Simulation summary

Gallium at a substitutional site (Ga(Nb)) in body-centered cubic niobium was studied in PBEsol (remark: this method makes the host too soft in shear; this method missed its lab check), where its slope of the formation energy with tensile biaxial strain in the (110) plane equals 17 meV/% and its slope of the formation energy with tensile strain under uniaxial stress along [100] equals 11 meV/%.